DFT results

## In2CTe (R3m, no. 160), (11-20) slab, thickness t = 3.9 Å
PET-MAD-S 1.6 (machine-learned potential) results
surface energy: 0.4 J m⁻²

## PdAuSn8 (C222)
DFT (PBEsol) results
DOS within ~0.2 eV of EF: 0.386 states/eV per atom
Voigt–Reuss–Hill shear modulus: 22.82 GPa
VRH-averaged elastic modulus E: 61.31 GPa
Poisson's ratio from the Hill-averaged bulk and shear moduli: 0.343
polycrystalline longitudinal sound velocity: 3.334 km/s
transverse elastic wave velocity in the polycrystal: 1.628 km/s

## 4Ha-niobium diselenide
MS2 results
remark: doubtful: it includes the strain energy of another functional's geometry
formation energy: -0.9 eV/atom

## Cu2Sb-type MnAlGe (P4/nmm), (100) surface, 3.9 Å film
vdW-DF2 results
net spin moment: 1.1 μB/atom